Simulation summary

r²SCAN predicts that orthorhombic VS3 [Ama2, no. 40] (remark: the magnetic order is undecided) has a largest atomic moment of 0.91 μB, a magnetisation of 0.00 T and a lead of parallel spins over the best other order of -0.9 meV per magnetic atom. rev-vdW-DF2 gives orthorhombic RuOCl2 [Immm, no. 71] a largest atomic moment of 0.24 μB, a magnetisation of 0.00 T and a lead of parallel spins over the best other order of -6 meV per magnetic atom.